Crystal; Symmetry; Case; Theory; Remark; Result
beta-Ga2O3; C2/m; interstitial O, charge +1, spin 1/2, about C1 symmetry, nucleus: O with 1 O at 1.31 Å and 1 Ga at 2.00 Å, part of the defect and with the most spin; r2SCAN on HSE06 geometries; in a test radical the isotropic part was over 25% off the all-electron value; "a_iso(¹⁷O) -69.5 MHz; ¹⁷O axial hyperfine parameter b with A∥ = a + 2b -87.0 MHz"
amorphous indium gallium zinc oxide with an atomic ratio of In:Ga:Zn = 5:1:6; -; "O atom (bonded to 1 In, 1 Ga and 1 Zn; 3.91 Å from the defect) at an O vacancy holding two H (charge +2; as one H on metal and a hydroxyl; the missing O was bonded to 2 In and 1 Ga; nearest metals Ga at 1.7 Å, In at 2.1 Å, Zn at 3.2 Å, In at 3.3 Å and Zn at 3.4 Å)"; DFT (r2SCAN); "such values missed their lab check; a learned potential made the glass"; "¹⁷O quadrupole coupling constant (C_Q) -4.74 MHz; asymmetry parameter of the nuclear quadrupole interaction 0.79"
wurtzite GaN with Fe on 25% of the cation sites; -; stress-free, one quasi-random Ga36Fe12N48 cell, single domain; DFT (r2SCAN); "the same calculation in r2SCAN+rVV10 missed its lab check; the gap is narrow, which makes responses unsure; an electronic state is unsure"; "d33 3.1 pm/V; d31 -1.6 pm/V; d15 -2.5 pm/V; effective thin-film piezoelectric constant d33,f, clamped in plane, along c 2.12 pm/V"
dichloro(tetramethylethylenediamine)cobalt adsorbed on α-cristobalite SiO2(101) with 4.9 single silanols per nm²; -; adsorbed as the whole molecule, 0.61 per square nanometre; rev-vdW-DF2//r2SCAN+rVV10; the same calculation in r2SCAN+rVV10 missed its lab check; energy of adsorption, negative when adsorption is favorable -1.18 eV
α-Al2O3; R-3c; Ga on Al's site, net spin 1 μB at charge -1 and 0 μB at charge -2; DD-r2SCAN; "one charge is never the lowest (negative U); such values missed their lab check"; "reorganization energy in charge state -1, from the optimized geometry of charge state -2 1.81 eV; Huang–Rhys factor for lattice relaxation after the charge-state change -2 → -1, evaluated in charge state -1 39; accepting-mode phonon energy ħΩ for charge state -1, along the -1/-2 configuration coordinate 40 meV; reorganization energy in charge state -2, from the optimized geometry of charge state -1 1.77 eV; Huang–Rhys factor for lattice relaxation after the charge-state change -1 → -2, evaluated in charge state -2 39; accepting-mode phonon energy ħΩ for charge state -2, along the -1/-2 configuration coordinate 39 meV"
dissociation of adsorbed cyclo[CH(CH2CH3)CH2CH2CH2CH2] into cyclo[C(CH2CH3)CH2CH2CH2CH2]* and H* on Al/Ni-terminated NiAl(110); -; -; RPBE//rev-vdW-DF2; "the barrier may be too low, as DFT didn't follow the whole path; the reactant is unbound in this method, so this means little"; intrinsic activation energy of the surface step, from the adsorbed reactant 1.70 eV
amorphous Ga-Zn oxide (Ga:Zn = 5:1); -; "O atom (bonded to 4 Ga; 3.70 Å from the defect) at interstitial H (charge -1; as H on metal; nearest metals Ga at 1.5 Å, Ga at 1.8 Å, Ga at 3.0 Å, Ga at 3.1 Å and Ga at 3.2 Å)"; DFT (r2SCAN); "not checked against measurements; a learned potential made the glass; usually not the lowest form at this charge; without the cell's charged background, about 0.2 eV higher per unit of positive charge; with the core hole its sign may differ"; "O 1s binding energy shift without final-state effects, relative to the O average in the defect-free film -0.47 eV; initial-state chemical shift of the O 1s XPS binding energy from the same atom's defect-free value -0.35 eV"
indium gallium oxide (amorphous, 1 In per 5 Ga); -; "Ga atom (bonded to 4 O; 3.67 Å from the defect) at an O vacancy holding one H (charge -1; as H on metal; the missing O was bonded to 1 In and 2 Ga; nearest metals Ga at 1.9 Å, In at 2.0 Å, Ga at 2.4 Å, Ga at 3.4 Å and Ga at 3.6 Å)"; LAK on r2SCAN geometries; "such values missed their lab check; a learned potential made the glass; metals trap two of the electrons, and in HSE06 such forms are almost never as stable as charge +1"; quadrupole interaction constant C_Q of the ⁷¹Ga nucleus -15.3 MHz
bare Cu(111); -; "pentakis(dimethylamido)tantalum adsorbed on a full inhibitor layer of butanethiol (bound by BuSH → C4H9S* + ½ H2; 6.1 per nm²), 1.48 nm² cell, gas at 10 Pa"; transition-state theory on r2SCAN+rVV10; "not checked against measurements; with estimated vibrations"; log10(equilibrium coverage) of the molecularly adsorbed species at 250 °C, as a fraction of sites and with reactions neglected -11.8
amorphous indium gallium zinc oxide with an atomic ratio of In:Ga:Zn = 1:1:2; -; "In atom (neighbours O at 2.10, 2.16, 2.17, 2.18, 2.23 and 2.30 Å; nearest metal Zn at 3.11 Å; 3.36 Å from the defect) at interstitial H (charge 0; as H on metal; nearest metals Zn at 1.7 Å, In at 1.8 Å, Zn at 2.7 Å, Ga at 3.3 Å and In at 3.4 Å)"; LAK on r2SCAN geometries; "a learned potential made the glass; the structure isn't a minimum in HSE06; the isotropic part lacks core polarization; this form is never the stable one in HSE06"; "¹¹⁵In isotropic hyperfine coupling constant -80.9 MHz; smallest-magnitude eigenvalue of the In-115 hyperfine matrix -79.7 MHz; second-strongest principal hyperfine coupling to the indium-115 nucleus -81.1 MHz; largest-magnitude eigenvalue of the In-115 hyperfine matrix -81.9 MHz"
bcc Mo Σ5 (210)[001] symmetrical tilt grain boundary containing Mn; -; substitutional solute on the Mo site, 1.13 atoms nm⁻²; PBEsol + Landauer transport; "the same calculation in r2SCAN missed its lab check on pure metals' clean boundaries; what a magnetic solute adds depends strongly on the functional; the functionals differ on the solute's moment; may not be converged"; "additional specific resistance due to the solute -0.029 fΩ m²; resistance-area product 0.878 fΩ m²; mean electron reflection probability 52.4 %; area-normalised Landauer conductance, G/A 0.5963 ×10¹⁵ S/m²"
beryllium- and tantalum-doped TiO2 anatase (1 Be and 2 Ta in place of titanium in 16 formula units); -; lowest-energy config. found, stress = 0, SG P1, ideal anatase axes, a ≤ b, single domain, const. strain, T = 0 K; DFT-LDA; "the same calculation in r2SCAN+rVV10 missed its lab check; the cell is polar, so this may be a frozen ferroelectric's response"; "isotropic average of the static dielectric tensor 41.9; static dielectric constant along a 53.9; b-axis static k value 47.7; c-axis static κ 24.2"